(001) slab of HfO2 in the polar orthorhombic Pca2_1 phase between the VO2 faces of shorted SrVO3(001) electrodes, 8 cation planes thick, cubic perovskite SrVO3 strained to fit the film, abrupt single-domain model, polarization counted from cubic fluorite, at the interface that the polarization points away from by r2SCAN+rVV10 (remark: not checked against measurements; the electrode is strained by up to 7.2%; an electrode reconstructed) -> interfacial separation (outermost film cations to first electrode plane) 3.11 Å, first-layer buckling of the electrode 1.75 Å, Q_Bader/A of the electrode's nearer half 1.77 e/nm², average atoms-in-molecules (AIM) charge q(O) of the film's outermost oxygen -1.21 e, greatest out-of-plane protrusion of the film's O atoms past its interfacial cation layer 1.28 Å
(001)-oriented polar orthorhombic Hf0.5Zr0.5O2 (space group Pca2_1) between short-circuited (110)-oriented molybdenum electrodes, 8 cation planes thick, ordered alloy, bcc Mo strained to fit the film, abrupt single-domain model, polarization counted from cubic fluorite, with Ti in place of all the outermost cations at its top interface, polarized toward the top interface, at the interface that the polarization points away from by r2SCAN+rVV10 (remark: not checked against measurements) -> interfacial separation (outermost film cations to first electrode plane) 2.80 Å, first-layer buckling of the electrode 0.27 Å, Q_Bader/A of the electrode's nearer half 3.15 e/nm², average atoms-in-molecules (AIM) charge q(O) of the film's outermost oxygen -1.24 e, greatest out-of-plane protrusion of the film's O atoms past its interfacial cation layer 1.49 Å
short-circuited CoSi2(001)/HfO2(100)/CoSi2(001) heterostructure with Si-terminated CoSi2 and with HfO2 in the tetragonal P42/nmc phase, 8 cation planes thick, clamped to the polar phase's lattice, pseudocubic indices, fourfold axis in the plane along the polar phase's long axis, fluorite-type CoSi2 strained to fit the film, abrupt single-domain model, at the narrower of its two interfaces by r2SCAN+rVV10 (remark: not checked against measurements; the electrode is strained by up to 5.6%; the film's middle turned polar; the film reconstructed here) -> interfacial separation (outermost film cations to first electrode plane) 2.46 Å, first-layer buckling of the electrode 0.11 Å, Q_Bader/A of the electrode's nearer half 2.66 e/nm², average atoms-in-molecules (AIM) charge q(O) of the film's outermost oxygen -1.48 e, greatest out-of-plane protrusion of the film's O atoms past its interfacial cation layer 0.83 Å
short-circuited SrRuO3/PbTiO3/SrRuO3 (001) capacitor with a tetragonal P4mm film and RuO2-terminated electrodes, 17 cation planes thick, ending in PbO, at -1% biaxial strain, cubic perovskite SrRuO3 strained to fit the film, abrupt single-domain model, at the interface that the polarization points away from by r2SCAN+rVV10 (remark: not checked against measurements) -> interfacial separation (outermost film cations to first electrode plane) 2.39 Å, first-layer buckling of the electrode 0.13 Å, Q_Bader/A of the electrode's nearer half 0.31 e/nm², average atoms-in-molecules (AIM) charge q(O) of the film's outermost oxygen -1.08 e, greatest out-of-plane protrusion of the film's O atoms past its interfacial cation layer 0.37 Å